1. Sc2MgO (R-3m): hybrid DFT (HSE06) calculated energy gap 0.00 eV
2. aluminum monotelluride (Fm-3m): hybrid DFT (HSE06) calculated energy gap 0.00 eV
3. ZrTiPt2Ni2Cd2 (P-4m2), 2 + 2 superlattice: r²SCAN-L calculated energy gap 0.00 eV
4. AgCuCe2O2S2 (P21/m), (2+2) SL: DFT (PBEsol) calculated energy gap 0.00 eV